{"compound": "(100)-oriented CuSeS surface", "space_group": "Pca2_1, #29", "system": "9.0 Å film", "method": "WC", "density of states within about 0.2 eV of the Fermi level [states/eV per atom]": 0.659}
{"compound": "CoNiGeSi", "space_group": "P21", "system": "(001) surface, 4.6 Å film", "method": "PBEsol", "density of states within about 0.2 eV of the Fermi level [states/eV per atom]": 0.769}
{"compound": "Ru2PtNi", "space_group": "C2/m", "system": "(010) surface, 6.7 Å film", "method": "PBE", "density of states within about 0.2 eV of the Fermi level [states/eV per atom]": 1.787}
{"compound": "(11-20)-oriented AlTaCSi surface", "space_group": "R3m, #160", "system": "9.1 Å film", "method": "r2SCAN", "density of states within about 0.2 eV of the Fermi level [states/eV per atom]": 0.309}
{"compound": "TiNi2AuZn2 intermetallic", "space_group": "P4mm, #99", "system": "(110) slab, 6.3 Å film", "method": "r2SCAN+rVV10", "density of states within about 0.2 eV of the Fermi level [states/eV per atom]": 0.563}
{"compound": "MoPt intermetallic", "system": "(100) slab, about 11 Å thick ({0001} on the underlying hexagonal axes), with Ti for the outermost Mo", "method": "BLYP", "density of states within about 0.2 eV of the Fermi level [states/eV per atom]": 1.111}
{"compound": "RuMo intermetallic", "space_group": "R-3m, #166", "method": "PBE", "density of states within about 0.2 eV of the Fermi level [states/eV per atom]": 1.068}
{"compound": "niobium(IV) carbide (NbC)", "system": "(0001) slab, about 9 Å thick, with Al for the outermost Nb", "method": "PBEsol", "density of states within about 0.2 eV of the Fermi level [states/eV per atom]": 0.267}